Calculated properties

We ran r2SCAN on the Σ9 (221)[1-10] symmetric tilt boundary in fcc Al and found that its largest interstitial void radius, measured to the nearest nucleus is 2.22 angstrom.
We ran r2SCAN on the antiphase boundary on (0 0 1) with displacement vector 1/2[1 -1 0] in L12 Al3Lu and found that its largest interstitial void radius (void center to nearest nucleus) is 2.09 angstrom.
When (30-34)/(30-34) symmetric tilt interface with common [1-210] axis between two grains of hcp Os is calculated with r2SCAN, the largest interstitial void radius, measured to the nearest nucleus is 2.27 angstrom.
We ran r2SCAN on the Σ19 (32-50) twin boundary in WC-type MoP and found that its largest interstitial void radius, measured to the nearest nucleus is 2.11 angstrom.
We ran r2SCAN on the asymmetric 50.1° grain boundary (2 -3 0)/(-2 8 -7) (Σ39) in bcc Mo and found that its largest interstitial void radius (void center to nearest nucleus) is 2.21 angstrom.
We ran r2SCAN on the Σ11 (113)[1-10] symmetric tilt grain boundary in CsCl-type NiAl and found that its largest interstitial void radius, measured to the nearest nucleus is 2.04 angstrom.
We ran r2SCAN on the asymmetric 50.1° grain boundary (2 -3 0)/(-2 8 -7) (Σ39) in CsCl-type IrAl and found that its largest interstitial void radius (void center to nearest nucleus) is 2.14 angstrom.
When the (213) twin boundary in C11b WSi2 is calculated with r2SCAN, the largest interstitial void radius, measured to the nearest nucleus is 1.92 angstrom.
When the Σ7 (321)[-111] symmetric tilt grain boundary in diamond-cubic Si is calculated with r2SCAN, the largest interstitial void radius, measured to the nearest nucleus is 2.76 angstrom.
We ran r2SCAN on the Sigma 3 (22-1)/(001)[1-10] asymmetrical tilt GB in TiN with the NaCl structure and found that its largest interstitial void radius, measured to the nearest nucleus is 1.99 angstrom.
We ran r2SCAN on the Σ19 (116)[1-10] STGB in fcc Cu (remark: a lower structure may exist; may depend on the cell's size) and found that its largest interstitial void radius, measured to the nearest nucleus is 1.91 angstrom.
We ran r2SCAN on the (311) TB in C54 TiSi2 (with a the shortest axis and c the longest) and found that its largest interstitial void radius, measured to the nearest nucleus is 2.06 angstrom.